Calculated properties

At the GGA-PBEsol level, Al2Co2Ni in #160 (remark: without LO-TO splitting) shows a highest zone-center phonon of 401 cm-1. At the LDA level, LaCu4Ga in Cmmm shows a volume of 15.2 Å³/atom.